First-principles data

* monoclinic C12H12S4 (P2_1/c, no. 14), at 1 GPa: LDA theoretical minimum direct band gap 1.040 eV
* hexagonal RbZnCO3F (P-6m2, no. 187): SevenNet-0 (machine-learned potential) lowest Γ-point phonon frequency excluding acoustic modes (imaginary reported as negative) -309.0 cm⁻¹
* monoclinic In3Ga3PSb5 (Pm, no. 6), uniaxial ε_[001] = +2.4%, ε⊥ = 0: GGA-PBEsol theoretical electronic band gap 0.0 eV
* rhombohedral Ga5Al2P3Sb4 (R3m, no. 160): r²SCAN atomic volume 25 Å³/atom
* C4H9N7 (P21/m), at 4 GPa: r2SCAN+D3(BJ) CBM effective mass 2.87 m₀
* scheelite-type ScVO4 (I41/a), -2.4% uniaxial strain along [110]: GGA-PBEsol total energy per atom referenced to zero strain 0.627 meV atom⁻¹, uniaxial tensile stress (negative in compression) -0.755 GPa
* D022 VAl3: PET-OMat-S (machine-learned potential) bulk modulus 121 GPa
* tetragonal ZnMoF6 (I4/mmm, no. 139): r²SCAN electronic density of states near the Fermi level (within about 0.4 eV) 0.515 states/eV per atom, electron spin polarization in an energy window around EF 100 %, maximum local spin moment 1.754 μB
* TaNb4Ru5 (P2/m), at 5 GPa: r²SCAN atomic volume 16 Å³/atom
* trigonal Zn3Se2Te (P3m1, no. 156): SevenNet-0 (machine-learned potential) C44 14.28 GPa, polycrystalline Poisson's ratio ν (Hill average) 0.350, polycrystalline longitudinal sound velocity 3.749 km/s, vt (polycrystal) 1.801 km/s, Debye temperature (elastic) 204.7 K
* tetragonal MgZnO2 (I-42d, no. 122), biaxially strained by -0.75% in the (001) plane: GGA-PBEsol atomic volume 12 Å³/atom
* CsBiS2 (R3m): GGA-PBEsol bulk modulus 40 GPa
* cubic Sr2ZrNbO6 (Fm-3m, no. 225): PBEsol+U atomic volume 14 Å³/atom
* Fe6NiGe (P4/mmm): PET-OMat-S (machine-learned potential) (remark: doubtful: it relaxed to a cell whose proportions differ from the given one's by over 8%) bulk modulus 148 GPa
* rhombohedral Ti2BiAs (R-3m, no. 166): r2SCAN+rVV10 E_form -0.6 eV per atom
* trigonal InAlNSb (P3m1, no. 156): r²SCAN electronic density of states near the Fermi level (within about 0.2 eV) 0.267 states/eV per atom
* tetragonal AgGaSe2 (P-4m2, no. 115): r²SCAN (remark: doubtful: it includes the strain energy of another functional's geometry) E − E(I-42d ordering) 34.60 meV atom⁻¹
* TiTaO4 (P21212): HSE magnetic moment per atom 0.2 μ_B/atom
* TiTa4Hf5 (P4/mmm): r²SCAN atomic volume 20 Å³/atom
* orthorhombic Lu6Zn4CdSi (Cmmm, no. 65): GGA-PBEsol theoretical electronic band gap 0.0 eV
* orthorhombic Mn2Fe2Pt3 (Imm2, no. 44): HSE magnetic moment per atom 2.0 μ_B/atom
* spinel ZnTi2O4: PBEsol+DMFT largest local d moment surviving at long times in the paramagnet 0.376 μB, largest instantaneous d-shell magnetic moment 1.347 μB, quasiparticle mass enhancement 1.689
* rhombohedral La6WO12 (R-3, no. 148): r²SCAN atomic volume 16 Å³/atom
* rhombohedral FrRb2Ag3Sb2 (R-3m, no. 166): r²SCAN C13 14.11 GPa, C33 32.90 GPa, C44 12.95 GPa, polycrystalline Poisson's ratio ν (Hill average) 0.286, polycrystalline longitudinal sound velocity 2.389 km/s, vt (polycrystal) 1.308 km/s
* trigonal ZrNbSe2Te2 (P3m1, no. 156): r2SCAN+rVV10 electronic density of states near the Fermi level (within about 0.2 eV) 0.552 states/eV per atom
* hexagonal PtCd15 (P-6m2, no. 187): PET-OMAD-S (machine-learned potential) C44 19.66 GPa, polycrystalline Poisson's ratio ν (Hill average) 0.400, polycrystalline longitudinal sound velocity 2.997 km/s, vt (polycrystal) 1.225 km/s, Debye temperature (elastic) 152.8 K
* tetragonal Pb3HgTe4 (P4/mmm, no. 123), at 6 GPa: SCAN (remark: doubtful) n at 589 nm 4.048
* tetragonal SrIn2O4 (I4/mmm, no. 139): rev-vdW-DF2 bulk modulus 119 GPa
* tetragonal V3Rh2Pt (P4/mmm, no. 123): MACE-MPA-0 (machine-learned potential) C44 111.4 GPa, polycrystalline Poisson's ratio ν (Hill average) 0.302, polycrystalline longitudinal sound velocity 5.728 km/s, vt (polycrystal) 3.051 km/s, Debye temperature (elastic) 422.1 K
* tetragonal WCo8 (I4/mmm, no. 139): MACE-MPA-0 (machine-learned potential) E_form 0.0 eV per atom
* marcasite-type RuN2: SCAN+rVV10 electronic density of states near the Fermi level (within about 0.2 eV) 0.347 states/eV per atom
* orthorhombic MoO3 (Cmcm, no. 63), uniaxial ε_[010] = +1%, ε⊥ = 0: r2SCAN+rVV10 total energy per atom referenced to zero strain -0.026 meV atom⁻¹, uniaxial tensile stress (negative in compression) 0.380 GPa